Calculations on the recoil ejection of SiF from the surface of HF-modified Si(100) (0.8 HF nm⁻² added to the bare p(2×2) buckled-dimer surface) (whole SiF group kicked along the outward surface normal, 3 Si–Si bonds to the surface, group's Si atom 1.49 Å below the topmost atom, 1.18 nm² cell, 0 K) with r2SCAN (remark: Bader's method divides the host's own bonds unreliably) yield a Bader charge of the kicked Si (before the kick) of 0.84 e and a mean Bader charge of the Si bonded to it (before the kick) of 0.17 e.